Calculated properties

Compound & Space group & Functional & Result \\
\hline
Au3InSn & Pmmn & HSE06 & calculated energy band gap 0.00 eV \\
CaHfTeO₆ & P3̄1c & r2SCAN & nearest-neighbour Te–O distance 1.93 angstrom; nearest-neighbour Hf–O distance 2.09 angstrom; nearest-neighbour Ca–O distance 2.41 angstrom \\